DFT results

We ran MACE-MPA-0 (machine-learned potential) on t-Te(10-11) surface (11.6 Å thick layer) (remark: doubtful) and found that its surface energy γ is 0.4 J/m².

When Al2Ti(010) surface (Cmmm, orthorhombic) (12.1 Å thick layer) is calculated with PBEsol, the surface energy γ is 1.7 J/m².